{"compound": "Ca2CuSi", "space_group": "No. 38", "method": "DFT (r2SCAN)", "density [g cm⁻³]": 2.96, "E_coh [eV atom⁻¹]": 3.54, "density of states at the Fermi level [per eV per atom]": 0.47}
{"compound": "Zr2Cu3P4", "space_group": "No. 6", "method": "DFT (r2SCAN)", "density [g cm⁻³]": 5.52, "E_coh [eV atom⁻¹]": 4.84, "density of states at the Fermi level [per eV per atom]": 0.26}
{"compound": "U3Si", "space_group": "Pm-3m", "lab value": "U3Si (body-centered tetragonal, I4/mcm): density = 15.58 g/cm³ (X-ray diffraction)", "method": "DFT (PBE)", "density [g cm⁻³]": 15.95, "formation energy ΔEcp relative to the most competing phases [meV/atom]": 23, "E_coh [eV atom⁻¹]": 6.07, "density of states at the Fermi level [per eV per atom]": 2.06}
{"compound": "NbMoO5Cl", "space_group": "No. 4", "method": "r2SCAN+rVV10", "density [g cm⁻³]": 3.91, "E_coh [eV atom⁻¹]": 5.85}
{"compound": "Bi5NbO8(AsO4)2", "space_group": "P2", "method": "r2SCAN+rVV10", "density [g cm⁻³]": 8.07, "formation energy ΔEcp relative to the most competing phases [meV/atom]": 26, "E_coh [eV atom⁻¹]": 4.57}
{"compound": "LiBa2Ir3", "space_group": "No. 166", "method": "DFT (PBE)", "density [g cm⁻³]": 11.25, "formation energy ΔEcp relative to the most competing phases [meV/atom]": 27, "E_coh [eV atom⁻¹]": 4.68, "density of states at the Fermi level [per eV per atom]": 0.68}
{"compound": "potassium hexafluorobismuthate(V)", "space_group": "No. 166", "method": "DFT (r2SCAN)", "density [g cm⁻³]": 4.62, "formation energy ΔEcp relative to the most competing phases [meV/atom]": 9, "E_coh [eV atom⁻¹]": 3.43}
{"compound": "NdTcSi", "space_group": "Pnma", "method": "DFT (r2SCAN)", "density [g cm⁻³]": 7.78, "density of states at the Fermi level [per eV per atom]": 0.877}